First-principles data

Compound & System & Functional & Remark & Result \\
\hline
silicon (100) surface, initially bare with p(2×2) buckled dimers, after adsorption of 6.8 × 10¹⁴ HBr molecules/cm² & removal of one surface atom as SiBr2(g), 1.18 nm² cell & RPBE//r²SCAN+rVV10 & not checked against measurements; a rebuilt layer, which a real surface needn't reach; an upper bound & E$_{removal}$ (easiest site found, any ligands from the surface) 0.52 eV \\
NH$_{3}$(ad) on a Ru(0001) slab preloaded with 1.9 acac ligands per nm² & 1.59 nm² cell, acac: acetylacetonate & r²SCAN+rVV10//rev-vdW-DF2 & the same calculation in rev-vdW-DF2 missed its lab check on clean surfaces & E$_{ads}$ (negative if bound) -1.72 eV \\